DFT results

Crystal  Space group  Case  Theory  Remark  Result
non-crystalline SiO2 with 4.1 surface OH groups per square nanometer  -  full inhibitor layer of (3-aminopropyl)triethoxysilane (bound by APTES + H* → SiC7H18NO2* + C2H6O), 1.45 nm² supercell, coverage of 1.4 molecules/nm²  ωB97M-V//r2SCAN+rVV10  r2SCAN+rVV10 missed its lab check on layers' densities and losses; one patch of a glass that a learned potential made; the slab has a lower form  average energy change of the reaction per molecule -1.38 eV; reaction energy for returning the most weakly bound molecule to the layer -1.43 eV
amorphous InGaZnO4 cooled from the melt at 3 K/ps  -  In atom (with a share of the trapped electrons; neighbours O at 2.13, 2.21, 2.24, 2.27 and 2.47 Å; nearest metal In at 2.84 Å; 5.51 Å from the defect) at an O vacancy holding one H (charge -1; as H on metal; the missing O was bonded to 1 In, 1 Ga and 2 Zn; nearest metals Zn at 1.6 Å, Zn at 1.9 Å, Ga at 2.2 Å, In at 2.6 Å and Ga at 3.0 Å)  HSE06 on r2SCAN geometries  such values missed their lab check, which had only other elements; a learned potential made the glass; metals trap two of the electrons, and in HSE06 such forms are almost never as stable as charge +1; the sign means little, as η is near 1  nuclear quadrupole interaction constant C_Q(¹¹⁵In) 259 MHz; quadrupolar asymmetry parameter ηQ 0.90
pristine molybdenum (110) substrate  -  C atom (in CO; bonded to O, and to 3 Mo of the surface; one of 2 alike) of the adsorbed product of the step Co(C5H5)(CO)* → Co(C5H5)* + CO* (earlier: CoCp(CO)2 dissociates at its bond to CO), 0.89 nm⁻² coverage  PBEsol ΔSCF on r2SCAN+rVV10 geometries  not checked against measurements; the product may have lower forms  vacuum-referenced C 1s binding-energy shift ΔEb (adsorbate-free work function φ added) from C attached to O and Co in gaseous (η⁵-C₅H₅)Co(CO)₂ -3.37 eV
β-Si3N4(0001) (6.0 NH2/nm², 6.0 NH/nm²)  -  Cl atom (in ClH4HfN2; bonded to Hf; accepting an H bond from N) of the adsorbed product of the step N-HfCl2(NH2)* + NH3 → N-HfCl(NH2)2* + HCl (earlier: HfCl4 binds at N-H and loses Cl as HCl, then NH3 replaces the grafted group's Cl with NH2, releasing HCl), 0.67 nm⁻² coverage  r2SCAN ΔSCF on r2SCAN+rVV10 geometries  not checked against measurements; the product may have lower forms  ΔEB(Cl 2p3/2) relative to Hf-bonded Cl in HfCl4 gas -4.47 eV; Cl 2p3/2 XPS shift due to initial-state effects, relative to Hf-bound Cl in HfCl4 vapor -3.50 eV; final-state term of ΔBE(Cl 2p3/2) vs. gas-phase HfCl4 (reference Cl bonded to Hf) -0.97 eV
Ca-doped rock-salt MgO (8 Ca replacing Mg in 16 formula units)  -  one SQS supercell relaxed to zero stress, P1 symmetry, pseudocubic a ≤ b ≤ c  PBEsol on r2SCAN+rVV10 geometries  this method missed its lab check  optical dielectric constant along the a axis 3.65; b-axis optical permittivity 3.66; cc component of the high-frequency dielectric tensor ε∞ 3.66
H-covered InP(001)-2×2  -  reaction Ga(CH3)3(g) + H* → Ga(CH3)2* + CH4(g) (exchange with a surface group; the molecule's C atom bonds to the surface group's H atom, and the rest of the molecule stays on the surface) at a surface P atom, one H on each dimer, 1.39 nm² cell  transition-state theory on rev-vdW-DF2//r2SCAN+rVV10  not checked against measurements  base-10 logarithm of the per-site rate (s⁻¹, per free site) of barrier crossing from the gas at 1 Torr and 400 °C -0.5; base-10 logarithm of the per-site rate (s⁻¹, per free site) of barrier crossing from the gas at 1 Torr and 550 °C -0.3; base-10 logarithm of the per-site rate (s⁻¹, per free site) of barrier crossing from the gas at 1 Torr and 700 °C -0.1; lg(k/s⁻¹), adsorbed state → TS, at 400 °C 6.2; lg(k/s⁻¹), adsorbed state → TS, at 550 °C 7.4; lg(k/s⁻¹), adsorbed state → TS, at 700 °C 8.2
hydroxylated anatase TiO2(001), with 4.7 terminal OH per nm², after adsorbing 3.1 HF per nm²  -  reaction HF(g) → HF(surface, split or whole), 1.28 nm² cell  HSE06//r2SCAN+rVV10  not checked against measurements  avg. reaction energy, zero to current coverage -1.03 eV; mean energy of reaction for raising the coverage from 1.6 per nm² to this value -1.12 eV
α-alumina  R-3c, rhombohedral  bromine at the oxygen position (Br_O), net magnetization 1 μB (q = +2), 0 μB (q = +1), metastable geometry for q = +1  r2SCAN  one charge is never the lowest (negative U); such barriers missed their lab check, and real ones can be far lower  classical hole capture barrier at charge +1 from the configuration coordinate diagram 0.05 eV; Marcus activation energy for hole capture by the defect in charge state +1 0.07 eV
gas-phase dissociation CF3CH2CF3⁻ (rearranged) → CF3CH2CF2 + F⁻  -  parent molecule: 1,1,1,3,3,3-hexafluoropropane  ωB97M-V//ωB97X-D3(BJ)  not checked against measurements; the ion is at best metastable  ΔE of dissociation at 0 K 1.51 eV
N(CH3)2(ads) layer on ZrSi2(021) (Si-term., c < a < b)  -  slab area 0.92 × 10⁻¹⁴ cm² per cell  RPBE//rev-vdW-DF2  not checked against measurements; the surface itself rearranges; a forced packing, past saturation  coverage-dependent average formation energy per adsorbate, θ = 6.6 nm⁻², relative to CH4, NH3 and H2 in the gas phase 3.28 eV
gaseous AlH2(CH3CH(CH3)O)  -  10 Pa in 100 Pa of N2  unimolecular rate theory on ωB97M-V//PBE0-D3(BJ)  this method missed its lab check on main-group rates  log k upper limit (base 10, k in s⁻¹) for total one-step unimolecular decomposition at 100 °C -8.1; log k upper limit (base 10, k in s⁻¹) for total one-step unimolecular decomposition at 200 °C -2.7; log k upper limit (base 10, k in s⁻¹) for total one-step unimolecular decomposition at 300 °C 0.8; log k upper limit (base 10, k in s⁻¹) for total one-step unimolecular decomposition at 400 °C 2.8; lower bound on the temperature at which the total one-step unimolecular decomposition rate reaches 0.01 s⁻¹ 215 °C
the aqueous cleavage of the Si-N bond of Si(NH2)3-NHSiH3 (a cluster model of silicon nitride) by H2PO4⁻  -  3 further explicit waters, etchant at 1 mol/L, associative path  r2SCAN-D4/SMD//B3LYP-D4  this method missed its lab check; the change with temperature is unreliable; probably overstates the barrier, as another protonated group would leave first; ωB97M-V's Si-N barriers are far below those from measured etch rates  lg(k/s⁻¹) per bond from Eyring theory at 80 °C and c(etchant) = 1 mol/L 6.0; lg(k/s⁻¹) per bond from Eyring theory at 160 °C and c(etchant) = 1 mol/L 6.5